compound & case & theory & remark & E$_{z}$ in the film (+z along the out-of-plane polarization) [MV/cm] \\
\hline
metal-ferroelectric-metal stack of (001)-oriented P4mm PbTiO$_{3}$ and Pt(001) electrodes at zero bias & monodomain ferroelectric of 17 cation planes with PbO terminations, biaxially strained by -2%, fcc platinum epitaxially strained to it, atomically sharp interfaces & PBEsol on r²SCAN+rVV10 geometries & not checked against measurements & -1.7 \\
metal-ferroelectric-metal stack of (001)-oriented P4mm KNbO$_{3}$ and Rh(001) electrodes at zero bias & 17 cation planes thick, ending in NbO2, fcc Rh strained to fit the film, abrupt single-domain model & r²SCAN+rVV10 & not checked against measurements; sensitive to the k-mesh; carriers spilled into the film in r2SCAN+rVV10, so barriers and fields reflect a pinned band edge, not the interface & -2.0 \\
shorted metal-ferroelectric-metal structure of Pca2_1 Hf$_{0.5}$Zr$_{0.5}$O$_{2}$(001) with Rh(110) as top and bottom electrodes & 8-cation-layer film, cation-ordered, fcc Rh electrodes strained to the film's lattice, monodomain, sharp interfaces, polarization referenced to the cubic fluorite phase & RPBE on r²SCAN+rVV10 geometries & not checked against measurements & 0.6 \\
shorted SrRuO$_{3}$(001)/PbTiO$_{3}$(001)/SrRuO$_{3}$(001) MFM stack (tetragonal P4mm ferroelectric, SrO electrode termination) & 17 cation planes thick, ending in TiO2, cubic perovskite SrRuO3 strained to fit the film, abrupt single-domain model, with Sn in place of all the outermost cations at its top interface, polarized toward the top interface & LDA on r²SCAN+rVV10 geometries & not checked against measurements; sensitive to spin; a band edge is near the Fermi level in r2SCAN+rVV10, so carriers may spill into the film & -3.6 \\
short-circuited W(110)/wurtzite AlN(0001)/W(110) capacitor & 10 cation monolayers, single-domain state, abrupt contacts to body-centred cubic W strained onto the film & LDA on r²SCAN+rVV10 geometries & not checked against measurements & 3.6 \\
metal-ferroelectric-metal stack of (001)-oriented P4mm PbTiO$_{3}$ and Ir(001) electrodes at zero bias & 17 cation planes thick, ending in TiO2, fcc Ir strained to fit the film, abrupt single-domain model & LDA on r²SCAN+rVV10 geometries & not checked against measurements; carriers spilled into the film in r2SCAN+rVV10, so barriers and fields reflect a pinned band edge, not the interface & -2.1 \\
a shorted capacitor of wurtzite AlN (0001) between IrO2-ended SrIrO3(001) electrodes & 8 cation planes thick, cubic perovskite SrIrO3 strained to fit the film, single domain & LDA on r²SCAN+rVV10 geometries & not checked against measurements; an electrode reconstructed; an interface reacted & -2.7 \\
metal-ferroelectric-metal stack of (001)-oriented P4mm BaTiO$_{3}$ and Rh(001) electrodes at zero bias & monodomain ferroelectric of 16 cation planes, TiO$_{2}$ facing the bottom electrode and BaO the top, fcc Rh epitaxially strained to it, atomically sharp interfaces, up-polarized after the down state reversed spontaneously & r²SCAN+rVV10 & not checked against measurements & 1.0 \\
RuAl/Al$_{0.67}$Sc$_{0.33}$N/RuAl stack in short circuit ((0001)-oriented wurtzite film, Ru-terminated (001) electrodes) & RuAl of CsCl structure type constrained to the film's in-plane cell, ordered alloy 8 cationic layers thick with minority cations along zigzag chains, one domain, sharp interfaces & RPBE on r²SCAN+rVV10 geometries & not checked against measurements; the electrode is strained by up to 5.5% & -3.4 \\
a shorted capacitor of polar (Pca21) ZrO2 (001) between C-ended TaC(111) electrodes & 8 cation planes thick, rock-salt TaC strained to fit the film, abrupt single-domain model, polarization counted from cubic fluorite & r²SCAN+rVV10 & not checked against measurements; an electrode reconstructed & 0.0 \\
a shorted capacitor of wurtzite Al0.67Sc0.33N (0001) between Ti-ended TiN(111) electrodes & 8 cation planes thick, ordered alloy with zigzag chains of the rarer cation, at +2% biaxial strain, rock-salt TiN strained to fit the film, abrupt single-domain model & RPBE on r²SCAN+rVV10 geometries & not checked against measurements & 5.7 \\
shorted metal-ferroelectric-metal structure of Pca2_1 Hf$_{0.5}$Zr$_{0.5}$O$_{2}$(111) with Ru(0001) as top and bottom electrodes & 6 cation planes thick, ordered alloy, hcp Ru strained to fit the film, abrupt single-domain model, polarization counted from cubic fluorite, with 1/2 O removed for each outermost cation at its top interface, polarized toward the top interface & TASK on r²SCAN+rVV10 geometries & not checked against measurements & -1.3 \\
short-circuited RuAl(110)/ZrO$_{2}$(001)/RuAl(110) capacitor with a ferroelectric Pca2_1 film & 8 cation layers thick, CsCl-type RuAl strained to match the film, abrupt interfaces, single domain, polarization referenced to cubic fluorite & RPBE on r²SCAN+rVV10 geometries & not checked against measurements & 1.0 \\
a shorted capacitor of tetragonal (P4mm) KNbO3 (001) between Ag(001) electrodes & 17 cation planes thick, ending in NbO2, fcc Ag strained to fit the film, abrupt single-domain model, polarity named as it started & PBEsol on r²SCAN+rVV10 geometries & not checked against measurements; the film lost most of its polarization as it relaxed; sensitive to the k-mesh; carriers spilled into the film in r2SCAN+rVV10, so barriers and fields reflect a pinned band edge, not the interface; rough, as the potential in the film isn't linear & 0.1 \\
shorted SrMoO$_{3}$(001)/PbZr$_{0.5}$Ti$_{0.5}$O$_{3}$(001)/SrMoO$_{3}$(001) MFM stack (tetragonal P4mm ferroelectric, SrO electrode termination) & 17 cation planes thick, ending in (Zr,Ti)O2, ordered alloy, cubic perovskite SrMoO3 strained to fit the film, abrupt single-domain model & RPBE on r²SCAN+rVV10 geometries & not checked against measurements; carriers spilled into the film in r2SCAN+rVV10, so barriers and fields reflect a pinned band edge, not the interface & -4.9 \\
short-circuited Pd(111)/wurtzite AlN(0001)/Pd(111) capacitor & 8 cation layers thick, fcc Pd strained to match the film, abrupt interfaces, single domain & PBEsol in Quantum ESPRESSO on r²SCAN+rVV10 geometries & not checked against measurements & -2.0 \\